- Si•(Si₂O) dangling bond near the SiO₂/Si₀.₇₅Ge₀.₂₅(001) interface with the Si₀.₇₅Ge₀.₂₅ held to the Si in-plane lattice, 0.7 Å into the Si0.75Ge0.25 from interface 2, total charge +1, reaction: among the atoms of Si-H + H on an anion, a step that breaks O-H and forms H-H: HISS (remark: one path at one site in one model; the H2 is bound to the site; the same calculation in HSE06 missed its lab check) energy of the initial state relative to the neutral dangling bond alone, H2 in the gas and a hole at the valence edge of Si0.75Ge0.25 -0.20 eV, energy of the final state relative to the neutral dangling bond alone, H2 in the gas and a hole at the valence edge of Si0.75Ge0.25 -0.02 eV
- dangling bond on a Si atom with two Si-Ge bonds and one Si-O bond near the interface of a HfO₂/SiO₂ gate stack on Si₀.₇₅Ge₀.₂₅(001) pseudomorphically strained to Si, 0.4 Å into the Si0.75Ge0.25 from interface 4, the lower (001) face of Si0.75Ge0.25 against SiO2, total charge +1, reaction: Si-H + H on an anion → bare Si + H2: r2SCAN (remark: one path at one site in one model; the reactants have a lower arrangement; the same calculation in HSE06 missed its lab check) energy of the initial state relative to the neutral dangling bond alone, H2 in the gas and a hole at the valence edge of Si0.75Ge0.25 -0.04 eV